Simulation summary

| Compound | Symmetry | Method | Fröhlich hole–LO-phonon coupling constant α | Large hole polaron binding energy [meV] | Effective mass of the large hole polaron [m0] | Average LO phonon energy [meV] | Static dielectric constant ε<sub>0</sub> in the Fröhlich polaron model |
|---|---|---|---|---|---|---|---|
| Ca<sub>3</sub>PbS<sub>4</sub> | Pmmm | r²SCAN+rVV10 | 1.40 | 49.66 | 0.463 | 35 | 18.1 |